Computed values

When Mn3Fe2Ni2 [Imm2] (under 20 GPa) is calculated with DFT-PBEsol (remark: doubtful), the longest distance from Ni to its first shell of neighbours is 2.421 Å and the change in volume is -8.592 %.

We ran LDA (VWN) on NiGeOS [P4/nmm] and found that its density of states within about 0.2 eV of the Fermi level is 0.464 states/eV per atom.